Computed values

orthorhombic SnAg₂MgTe₄ [Ama2, no. 40] by DFT (PBEsol) → formation energy -0.26 eV/atom
monoclinic SiS₂ [C2/c, no. 15] by DFT (PBEsol) → formation energy -0.46 eV/atom; vs experimental value: SiS2 (Ibam): formation enthalpy -250.6 kJ/mol (298 K)
trigonal WGaLaO₆ [P312, no. 149] by HSE06 hybrid DFT → formation energy -2.58 eV/atom
tetragonal La₅ZnS₈ [I4̄, no. 82] by BLYP (remark: doubtful: it includes the strain energy of another functional's geometry) → formation energy -1.96 eV/atom
trigonal MoTaN₂ [P3̄m1, no. 164] by DFT (PBEsol) → formation energy -0.88 eV/atom
Ru3IrNiAl5 [P4mm] by SevenNet-l3i5 (machine-learned potential) → formation energy -0.76 eV/atom
monoclinic Al₄N₃P [Cm, no. 8] by MACE-MPA-0 (machine-learned potential) → formation energy -1.03 eV/atom
hexagonal TiGdO₃ [P6₃/mmc, no. 194] by MACE-MPA-0 (machine-learned potential) → formation energy -3.30 eV/atom